DFT results

crystal  space group  theory  remark  energy of mixing from PtS2 and PtSe2 in the R-3m structure [meV/atom]
ordered PtSe₀.₇₅S₁.₂₅  Pm, No. 6  optB88-vdW  doubtful: it includes the strain energy of another functional's geometry  5.110